Formula & Case & Functional & Remark & Initial-state Zn 1s binding-energy shift (relative to its element's mean in the defect-free film) [eV] & Initial-state Zn 1s binding-energy shift (relative to the same atom without the defect) [eV] \\
\hline
amorphous InZnO_x (In/Zn = 2/1) & Zn atom (bonded to 4 O; 3.81 Å from the defect) at interstitial H (charge -1; as H on metal; nearest metals In at 1.8 Å, In at 1.9 Å, In at 3.0 Å, In at 3.4 Å and Zn at 3.7 Å) & r2SCAN meta-GGA & not checked against measurements; a learned potential made the glass; usually not the lowest form at this charge; includes a lasting rearrangement of the glass; without the cell's charged background, about 0.2 eV higher per unit of positive charge; with the core hole its sign may differ & 0.21 & 0.31 \\
amorphous InGaZnO4 (cooled at 3 K/ps) & Zn atom (neighbours O at 1.91, 1.97 and 2.05 Å; H at 1.87 Å; nearest metal Zn at 3.12 Å; 1.87 Å from the defect) at an O vacancy holding one H (charge +1; as H on metal; the missing O was bonded to 2 In and 2 Zn; nearest metals Zn at 1.9 Å, In at 2.0 Å, Zn at 2.3 Å, In at 2.4 Å and Ga at 3.4 Å) & r2SCAN meta-GGA & not checked against measurements; a learned potential made the glass; without the cell's charged background, about 0.2 eV higher per unit of positive charge; with the core hole its sign may differ & 0.57 & 0.62 \\